DFT results

rock salt-type AlN:In,Gd (12.5% In, 12.5% Gd, relative to all cations), fully relaxed, single Al$_{36}$In$_6$Gd$_6$N$_{48}$ SQS | DFT (r2SCAN) (remark: not checked against measurements) | a-axis lattice parameter: 4.309 Å
anatase cell of 16 TiO$_2$ units with 2 La and 1 W occupying Ti positions, lowest-energy config. found, stress σ = 0, s.g. P1, ideal anatase axes a ≤ b | DFT-LDA (remark: not checked against measurements) | cell length a: 3.734 Å | b: 3.804 Å | length of lattice vector c: 10.262 Å | formula-unit volume: 36.43 Å3 | largest deviation of α, β or γ from 90°: 0.9 deg
zinc blende AlN with Be on 16.7% of the cation sites and Si on 16.7% of the cation sites, stress-free, one quasi-random Al32Be8Si8N48 cell | r²SCAN+rVV10 (remark: not checked against measurements) | a-axis lattice parameter: 4.271 Å
layered hexagonal (held flat) GaN with Lu on 33.3% of the cation sites, clamped to the wurtzite phase's (0001) plane at +1% biaxial strain, one quasi-random Ga32Lu16N48 cell | DFT-LDA (remark: not checked against measurements) | a-axis lattice parameter: 3.360 Å | unit-cell dimension along the c axis: 4.846 Å